Computed values

According to HSEsol, Ba2ThCu2Se5 (C2/m) has a calculated min. direct gap of 1.619 eV. At the evGW0@r²SCAN level, thallium chloride (Fm-3m) shows a calculated min. direct gap of 4.145 eV. When TlCl (CsCl structure, Pm-3m) is measured, the smallest direct gap is 3.41 eV (4.2 K, X6+ to X6-). At the r²SCAN+rVV10 level, KAg2PSe4 (I-42m) shows a calculated min. direct gap of 0.999 eV. At the DFT-HSE06 level, the (010) surface of SnGeSi (Imma) (4.2 Å film, hydrogen-capped) shows a calculated min. direct gap of 1.201 eV. At the DFT-r2SCAN level, the Sc2Zr2O7(110) surface (C2/m) (5.3 Å film) shows a calculated min. direct gap of 4.163 eV. At the rev-vdW-DF2 level, InGa3BP5 (R3m) (remark: doubtful: the gap is so narrow that the bands may be crossed or inverted) shows a calculated min. direct gap of 0.124 eV. According to HSE12, the (100) surface of MgGa2GeN4 (I-42m) (6.9 Å film) has a calculated min. direct gap of 1.142 eV. At the DFT-r2SCAN level, the Ba2BiI(11-20) surface (R-3m) (12.6 Å film) shows a calculated min. direct gap of 0.952 eV.